DFT results

The reaction HF(g) → HF(surface, split or whole) on (101) surface of anatase TiO₂, initially clean, following adsorption of 2.6 HF nm⁻² (1.16 nm² cell) was studied in HSE06//r2SCAN+rVV10 (remark: not checked against measurements), where its ΔEr averaged over coverage from 0 to this value equals -1.14 eV and its interval-averaged reaction energy (coverage from 1.7/nm² to the current coverage) equals -1.15 eV.

Within HSE06//r2SCAN+rVV10, the reaction HF(g) → HF(surface, split or whole) on 4H-SiC(0001), with one H on each top Si atom, after adsorbing 1.0 HF per nm² (0.98 nm² cell) (remark: r2SCAN+rVV10 missed its lab check on metals; a rebuilt layer, which a real surface needn't reach; on the hexagonally stacked one of this polytype's two terraces) is found to have a ΔEr averaged over coverage from 0 to this value of 0.24 eV.

The reaction 1/2 H2(g) → H(surface) on H-covered InP(110) at a coverage of 12.2 H atoms/nm², starting from the clean surface (1.47 nm² cell) was studied in r2SCAN+rVV10 (remark: this method missed its lab check on metals; a rebuilt layer, which a real surface needn't reach), where its ΔEr averaged over coverage from 0 to this value equals -0.04 eV and its interval-averaged reaction energy (coverage from 10.9/nm² to the current coverage) equals 0.27 eV.

The reaction O(surface) + 2 HF(g) → 2 F(surface) + H2O(g) on m-HfO₂(1̄11), clean before modification, with 10.7 O nm⁻² converted to 2 F each (1.31 nm² cell) was studied in HSE06//r2SCAN+rVV10 (remark: not checked against measurements; a rebuilt layer, which a real surface needn't reach), where its ΔEr averaged over coverage from 0 to this value equals -1.44 eV and its interval-averaged reaction energy (coverage from 6.9/nm² to the current coverage) equals -1.08 eV.

Within r2SCAN+rVV10, the reaction O(g) → O(surface) on initially clean Cu(100) after adsorption of 15.8 O atoms per nm² (1.01 nm² cell) (remark: this method missed its lab check; a rebuilt layer, which a real surface needn't reach; r2SCAN+rVV10's magnetism here may be an artefact) is found to have a ΔEr averaged over coverage from 0 to this value of -4.43 eV.

Within r2SCAN+rVV10, the reaction OH(surface) + HCl(g) → Cl(surface) + H2O(g) on α-cristobalite SiO₂(101) featuring 4.9 non-geminal silanols per nm², after Cl-for-OH exchange of 2.5 per nm² (1.63 nm² cell) (remark: not checked against measurements) is found to have a ΔEr averaged over coverage from 0 to this value of 0.18 eV and an interval-averaged reaction energy (coverage from 1.2/nm² to the current coverage) of 0.18 eV.

The reaction 1/2 F2(g) → F(surface) on initially clean Mo(110) after adsorption of 21.5 F atoms per nm² (0.84 nm² cell) was studied in rev-vdW-DF2//r2SCAN+rVV10 (remark: r2SCAN+rVV10 missed its lab check; a rebuilt layer, which a real surface needn't reach), where its ΔEr averaged over coverage from 0 to this value equals -3.58 eV and its interval-averaged reaction energy (coverage from 14.3/nm² to the current coverage) equals -2.83 eV.

The reaction 1/2 F2(g) → F(surface) on initially clean Ru(0001) after adsorption of 15.9 F atoms per nm² (0.76 nm² cell) was studied in rev-vdW-DF2//r2SCAN+rVV10 (remark: r2SCAN+rVV10 missed its lab check), where its ΔEr averaged over coverage from 0 to this value equals -2.66 eV and its interval-averaged reaction energy (coverage from 11.9/nm² to the current coverage) equals -1.90 eV.

Within rev-vdW-DF2//r2SCAN+rVV10, the reaction O(surface) + F2(g) → 2 F(surface) + 1/2 O2(g) on fluorinated rutile SnO2(110), with 4.7 terminal F and 4.7 bridging F per nm², after replacing 3.1 O per nm² by 2 F each (1.29 nm² cell) (remark: not checked against measurements; a rebuilt layer, which a real surface needn't reach; sensitive to the slab's thickness) is found to have a ΔEr averaged over coverage from 0 to this value of -3.27 eV.

The reaction H2O(g) → O(surface) + H2(g) on O adsorbed on clean diamond C(100)-2×1 with unbuckled dimers, 7.9 atoms/nm² (1.01 nm² cell) was studied in RPBE//r2SCAN+rVV10 (remark: r2SCAN+rVV10 missed its lab check on metals; a rebuilt layer, which a real surface needn't reach; r2SCAN+rVV10's magnetism here may be an artefact), where its ΔEr averaged over coverage from 0 to this value equals -0.02 eV.

The reaction NH2(surface) + 1/2 Br2(g) → Br(surface) + 1/2 N2(g) + H2(g) on AlN(0001), with NH2 on three in four of the top Al atoms and NH3 on the rest, after replacing 9.0 NH2 per nm² by Br (1.00 nm² cell) was studied in HSE06//r2SCAN+rVV10 (remark: not checked against measurements; a rebuilt layer, which a real surface needn't reach; the polar slab has an unscreened field), where its ΔEr averaged over coverage from 0 to this value equals 0.13 eV.

Within (RPA+rSE)@PBEsol//r2SCAN+rVV10, the reaction Cl(surface) + HF(g) → F(surface) + HCl(g) on Si(100)-(2×1) passivated with one Cl per dimer atom, in which 5.1 Cl/nm² have been swapped for F (1.18 nm² cell) (remark: r2SCAN+rVV10 missed its lab check on metals) is found to have a ΔEr averaged over coverage from 0 to this value of -0.25 eV.

The reaction 1/2 S2(g) → S(surface) on initially bare Ni(100), after adsorbing 4.2 S per nm² (0.96 nm² cell) was studied in RPBE//r2SCAN+rVV10 (remark: r2SCAN+rVV10 missed its lab check; its electronic state is in doubt), where its ΔEr averaged over coverage from 0 to this value equals -2.97 eV and its interval-averaged reaction energy (coverage from 1.0/nm² to the current coverage) equals -2.94 eV.

The reaction HF(g) → HF(surface, split or whole) on fluorinated (111) surface of bixbyite In₂O₃ with 3.4 bridging F atoms per nm², following adsorption of 0.6 HF per nm² (1.78 nm² cell) was studied in r2SCAN+rVV10 (remark: not checked against measurements), where its ΔEr averaged over coverage from 0 to this value equals -1.34 eV.

The reaction 1/2 Br2(g) → Br(surface) on initially clean Al(110) after adsorption of 17.8 Br atoms per nm² (0.90 nm² cell) was studied in RPBE//r2SCAN+rVV10 (remark: r2SCAN+rVV10 missed its lab check; a rebuilt layer, which a real surface needn't reach), where its ΔEr averaged over coverage from 0 to this value equals -1.22 eV and its interval-averaged reaction energy (coverage from 13.3/nm² to the current coverage) equals -0.35 eV.

The reaction OH(surface) + 1/2 F2(g) → F(surface) + 1/2 O2(g) + 1/2 H2(g) on Si0.5Ge0.5(100), with OH on each dimer's Si and H on its Ge, on alternate sides of the row, after replacing 1.6 OH per nm² by F (1.23 nm² cell) was studied in r2SCAN+rVV10 (remark: this method missed its lab check on metals; one random arrangement of the alloy), where its ΔEr averaged over coverage from 0 to this value equals -0.74 eV.

Within r2SCAN+rVV10, the reaction H2O(g) → O(surface) + H2(g) on initially bare TiN(100), after adsorbing 1.4 O per nm² (0.71 nm² cell) (remark: not checked against measurements; a rebuilt layer, which a real surface needn't reach) is found to have a ΔEr averaged over coverage from 0 to this value of -0.78 eV.

Within RPBE//r2SCAN+rVV10, the reaction 1/2 Br2(g) → Br(surface) on initially bare Ge(100), with buckled dimers (p(2×2)), after adsorbing 12.5 Br per nm² (1.28 nm² cell) (remark: r2SCAN+rVV10 missed its lab check on metals; a rebuilt layer, which a real surface needn't reach) is found to have a ΔEr averaged over coverage from 0 to this value of -0.95 eV and an interval-averaged reaction energy (coverage from 9.4/nm² to the current coverage) of -0.63 eV.

Within HSE06//r2SCAN+rVV10, the reaction NH2(surface) + 1/2 Cl2(g) → Cl(surface) + 1/2 N2(g) + H2(g) on a-Si₃N₄ with mixed NH₂/NH termination (restructured, 1.7 NH₂ groups/nm² exchanged for Cl) (1.16 nm² cell) (remark: not checked against measurements; its edge-sharing tetrahedra may be unusually reactive; one patch of a glass that a learned potential made) is found to have a ΔEr averaged over coverage from 0 to this value of -0.35 eV.

Within r2SCAN+rVV10, the reaction O(surface) + 2 HF(g) → 2 F(surface) + H2O(g) on F-substituted a-InGaZnO₄ (initially bare, 6.0 O nm⁻² replaced, 2 F for each) (1.16 nm² cell) (remark: not checked against measurements; one patch of a glass that a learned potential made) is found to have a ΔEr averaged over coverage from 0 to this value of -1.90 eV and an interval-averaged reaction energy (coverage from 3.4/nm² to the current coverage) of -1.68 eV.

The reaction H2O(g) → O(surface) + H2(g) on initially clean Pt(111) after adsorption of 3.7 O atoms per nm² (0.80 nm² cell) was studied in r2SCAN+rVV10 (remark: this method missed its lab check; r2SCAN+rVV10's magnetism here may be an artefact), where its ΔEr averaged over coverage from 0 to this value equals 1.14 eV.

Within rev-vdW-DF2//r2SCAN+rVV10, the reaction O(surface) + F2(g) → 2 F(surface) + 1/2 O2(g) on initially bare α-MoO3(010), after replacing 1.5 O per nm² by 2 F each (1.29 nm² cell) (remark: not checked against measurements; the slab may be too thin) is found to have a ΔEr averaged over coverage from 0 to this value of -3.19 eV.

Within r2SCAN+rVV10, the reaction HCl(g) → HCl(surface, split or whole) on HCl/GaN(101̄0) (6.1 molecules nm⁻² adsorbed on the clean surface) (0.99 nm² cell) (remark: not checked against measurements) is found to have a ΔEr averaged over coverage from 0 to this value of -3.02 eV and an interval-averaged reaction energy (coverage from 4.1/nm² to the current coverage) of -2.57 eV.

Within rev-vdW-DF2//r2SCAN+rVV10, the reaction O(surface) + 2 HF(g) → 2 F(surface) + H2O(g) on initially bare wurtzite ZnO(101̄0) with 8.9 O/nm² each replaced by 2 F (1.34 nm² cell) (remark: not checked against measurements) is found to have a ΔEr averaged over coverage from 0 to this value of -1.27 eV and an interval-averaged reaction energy (coverage from 6.0/nm² to the current coverage) of -0.82 eV.

Within r2SCAN+rVV10, the reaction F(g) → F(surface) on 2D MoS₂ (one monolayer thick) after uptake of 11.5 F atoms per nm² (1.40 nm² cell) (remark: not checked against measurements; a rebuilt layer, which a real surface needn't reach; its electronic state is in doubt) is found to have a ΔEr averaged over coverage from 0 to this value of -2.89 eV.

The reaction HF(g) → F(surface) + 1/2 H2(g) on initially bare NiSi(010) surface (Pnma, shortest axis b) at an adsorbed F coverage of 10.6 nm⁻² (1.13 nm² cell) was studied in rev-vdW-DF2//r2SCAN+rVV10 (remark: not checked against measurements; a rebuilt layer, which a real surface needn't reach; the starting surface has a lower form), where its ΔEr averaged over coverage from 0 to this value equals -1.27 eV.

Within r2SCAN+rVV10, the reaction 1/2 Br2(g) → Br(surface) on initially clean Au(100) after adsorption of 5.9 Br atoms per nm² (1.34 nm² cell) (remark: this method missed its lab check) is found to have a ΔEr averaged over coverage from 0 to this value of -1.47 eV and an interval-averaged reaction energy (coverage from 3.0/nm² to the current coverage) of -1.37 eV.

The reaction 1/2 Cl2(g) → Cl(surface) on initially bare Ag(100), after adsorbing 12.0 Cl per nm² (1.33 nm² cell) was studied in RPBE//r2SCAN+rVV10 (remark: r2SCAN+rVV10 missed its lab check; a rebuilt layer, which a real surface needn't reach), where its ΔEr averaged over coverage from 0 to this value equals -0.99 eV and its interval-averaged reaction energy (coverage from 9.0/nm² to the current coverage) equals -0.80 eV.

The reaction O(surface) + 2 HF(g) → 2 F(surface) + H2O(g) on F-substituted α-Al₂O₃(0001) (initially bare, 10.2 O replaced per nm², 2 F per replaced O) (1.37 nm² cell) was studied in HSE06//r2SCAN+rVV10 (remark: not checked against measurements; a rebuilt layer, which a real surface needn't reach), where its ΔEr averaged over coverage from 0 to this value equals -1.90 eV and its interval-averaged reaction energy (coverage from 7.3/nm² to the current coverage) equals -1.33 eV.

The reaction O(surface) + 2 HCl(g) → 2 Cl(surface) + H2O(g) on Cl-substituted bixbyite Y₂O₃(111) (initially bare, 3.1 O nm⁻² replaced, 2 Cl for each) (1.94 nm² cell) was studied in HSE06//r2SCAN+rVV10 (remark: not checked against measurements; a rebuilt layer, which a real surface needn't reach), where its ΔEr averaged over coverage from 0 to this value equals -2.90 eV and its interval-averaged reaction energy (coverage from 1.5/nm² to the current coverage) equals -2.31 eV.

The reaction HF(g) → HF(surface, split or whole) on reorganized amorphous Ta₂O₅ surface with OH termination after HF adsorption to a coverage of 6.3 nm⁻² (1.27 nm² cell) was studied in HSE06//r2SCAN+rVV10 (remark: not checked against measurements; a rebuilt layer, which a real surface needn't reach; one patch of a glass that a learned potential made), where its ΔEr averaged over coverage from 0 to this value equals -1.04 eV and its interval-averaged reaction energy (coverage from 4.7/nm² to the current coverage) equals -1.00 eV.